CrF2 in P2_1/c, No. 14, (010) slab, 6.9 Å thick layer
functional: PET-OMat-S (machine-learned potential)
surface energy γ: 0.7 J/m²

orthorhombic PdGe, (001) slab, 6.2 Å thick layer
functional: DFT (PBEsol)
surface energy γ: 1.4 J/m²

B2AsSb in R3m, No. 160, (11-20) slab, 5.3 Å thick layer
functional: PET-OMAD-S (machine-learned potential)
surface energy γ: 1.3 J/m²

LuF3 in P-3c1, No. 165, (0001) slab, 6.8 Å thick layer
functional: PET-MAD-S 1.6+D3(BJ) (machine-learned potential)
surface energy γ: 0.8 J/m²

InGaN2 in Cm, (010) surface, 5.0 Å film
functional: PET-MAD-S 1.6 (machine-learned potential)
surface energy γ: 1.6 J/m²

SnPbSeTe in P4/nmm, No. 129, (100) slab, 8.8 Å thick layer
functional: MACE-MPA-0 (machine-learned potential)
surface energy γ: 0.2 J/m²

CsCl-type RuSi in Pm-3m, (110) surface, 6.1 Å film
functional: DFT (PBE)
remark: doubtful: it includes the strain energy of another functional's geometry
surface energy γ: 1.6 J/m²

NbW in Cmmm, (010) surface, 6.8 Å film
functional: BLYP
remark: doubtful: it includes the strain energy of another functional's geometry
surface energy γ: 2.2 J/m²

TiNiSi4 in R-3m, No. 166, (11-20) slab, 5.5 Å thick layer
functional: DFT-LDA
remark: doubtful: it includes the strain energy of another functional's geometry
surface energy γ: 1.8 J/m²

CaAu2Cd in Fm-3m, (110) surface, 7.3 Å film
functional: PET-MAD-S 1.6 (machine-learned potential)
surface energy γ: 0.7 J/m²

rock-salt LuBi in Fm-3m, No. 225, (001) slab, 15.3 Å thick layer
functional: PET-OMat-S (machine-learned potential)
surface energy γ: 0.4 J/m²

Cu in Fm-3m, (001) surface, 10.9 Å film
functional: DFT (PBE)
surface energy γ: 1.4 J/m²
experimental value: Cu (Fm-3m): mean surface energy 1.67 J/m²

HfTa2Si6 in C222, No. 21, (001) slab, 6.6 Å thick layer
functional: r2SCAN meta-GGA
surface energy γ: 2.5 J/m²

PdNiGeSi in Pmn2_1, No. 31, (100) slab, 3.5 Å thick layer
functional: DFT (PBE)
surface energy γ: 1.1 J/m²

ordered Ga0.2Al0.8P0.8As0.2 in Cm, No. 8, (010) slab, 3.9 Å thick layer
functional: DFT (PBE)
surface energy γ: 0.6 J/m²

orthorhombic Bi2Se3, (100) slab, 11.7 Å thick layer
functional: optB86b-vdW
remark: doubtful: it includes the strain energy of another functional's geometry
surface energy γ: 0.3 J/m²

RhGe in Pnma, (100) surface, 11.3 Å film
functional: DFT (PBE)
remark: doubtful: it includes the strain energy of another functional's geometry
surface energy γ: 1.9 J/m²

Ti2NbN3 in Immm, No. 71, (001) slab, 13.6 Å thick layer
functional: PET-OMat-S (machine-learned potential)
surface energy γ: 2.4 J/m²

Ti2SiGe3 in C2, (100) surface, 4.3 Å film
functional: DFT (PBEsol)
surface energy γ: 1.5 J/m²

MnP-type PtGe, (010) slab, 3.7 Å thick layer
functional: WC
remark: doubtful: it includes the strain energy of another functional's geometry
surface energy γ: 1.1 J/m²

cubic SrF2 in Fm-3m, No. 225, (110) slab, 6.1 Å thick layer
functional: r2SCAN meta-GGA
surface energy γ: 0.7 J/m²
experimental value: SrF2 (fluorite, Fm-3m): surface energy 0.42 J/m² (controlled cleavage)

B2 PdCu, (110) slab, 12.8 Å thick layer
functional: DFT (PBE)
surface energy γ: 1.4 J/m²

K4HfCS6 in Imm2, (010) surface, 17.0 Å film
functional: DFT (PBEsol)
surface energy γ: 0.2 J/m²

NbW2SiGe5 in Cm, No. 8, (010) slab, 9.3 Å thick layer
functional: DFT-LDA
remark: doubtful: it includes the strain energy of another functional's geometry
surface energy γ: 2.1 J/m²

MgO in Fm-3m, No. 225, (110) slab, 13.4 Å thick layer
functional: rigid-ion Morse (force field)
surface energy γ: 2.0 J/m²
experimental value: MgO (Fm-3m): mean surface energy 1 J/m² (298 K, in vacuum or inert gas)

NaHS in P21/m, (001) surface, 11.6 Å film
functional: r²SCAN+D4
remark: doubtful: it includes the strain energy of another functional's geometry
surface energy γ: 0.3 J/m²

NbMo5 in Cmmm, No. 65, (010) slab, 6.7 Å thick layer
functional: DFT (PBEsol)
surface energy γ: 3.1 J/m²

ordered Hf0.5Zr0.5O2 in Pc, No. 7, (010) slab, 5.3 Å thick layer
functional: MACE-MPA-0 (machine-learned potential)
surface energy γ: 0.8 J/m²

BaPtSi3 in I4mm, No. 107, (100) slab, 6.6 Å thick layer
functional: DFT (PBE)
remark: doubtful: it includes the strain energy of another functional's geometry
surface energy γ: 0.8 J/m²

ordered InP0.2As0.8 in I-4m2, No. 119, (100) slab, 4.3 Å thick layer
functional: r2SCAN meta-GGA
surface energy γ: 0.5 J/m²

IrPtGe2 in Pmc2_1, No. 26, (010) slab, 12.5 Å thick layer
functional: PET-MAD-S 1.6 (machine-learned potential)
surface energy γ: 1.8 J/m²

TaP2 in C2/m, No. 12, (100) slab, 3.9 Å thick layer
functional: DFT (PBEsol)
surface energy γ: 2.5 J/m²